{"compound": "interstitially incorporated O close to where the HfO₂/SiO₂ stack meets a strained Si₀.₅Ge₀.₅(001) layer pseudomorphic to Si", "system": "6.7 Å into the Si0.5Ge0.5 from interface 1, the upper (001) face of Si0.5Ge0.5 against SiO2, bonded to 2 Si at charge 0, Fermi level at the VBM of Si0.5Ge0.5, against O2 molecules", "method": "DFT (r2SCAN)", "remark": "one site in one model; not converged with the cell's size; not checked against measurements", "E_form(q = 0) [eV]": -3.07}
{"compound": "CH3CHI adsorbed on Rh(111) precovered with 2.5 Me-amd per nm²", "system": "1.57 nm² cell, Me-amd: N,N'-dimethylacetamidinate", "method": "optB88-vdW//rev-vdW-DF2", "remark": "the same calculation in rev-vdW-DF2 missed its lab check on clean surfaces", "energy of formation from CH₄(g), HI(g) and H₂(g) [eV]": 1.22}
{"compound": "adsorbed CH₂OH on Ir(111) with preadsorbed Cl at 7.8 atoms/nm²", "system": "simulation cell of 1.03 nm² in the surface plane", "method": "optB88-vdW//rev-vdW-DF2", "remark": "the same calculation in rev-vdW-DF2 missed its lab check on clean surfaces; the layer rearranges into a higher form than its reference, and a lower one may exist; the search may have missed a lower arrangement of the layer", "energy of formation from CH₄(g), H₂O(g) and H₂(g) [eV]": 1.17, "weakening of adsorption relative to the clean surface (positive if weaker) [eV]": 0.43}
{"compound": "interstitial Cl in amorphous InGaZnO4 (cooled at 3 K/ps)", "system": "at a site where it rests at charge -1 as a chloride ion, with Cl bonded to Ga at 2.41 Å, Zn at 2.42 Å, Fermi level at the conduction band minimum, against ½Cl2", "method": "HISS", "remark": "a learned potential made the glass; not checked against measurements; one site in one model; includes a lasting rearrangement of the glass", "E_form, charge state -1 [eV]": -1.38}